1. TaNi (P4/mmm, no. 123), neutral interstitial B atom, supercell of 32 atoms, under nickel-rich conditions: HSE06 hybrid DFT (remark: doubtful: it includes the strain energy of another functional's geometry) defect formation enthalpy ΔH_f 0.02 eV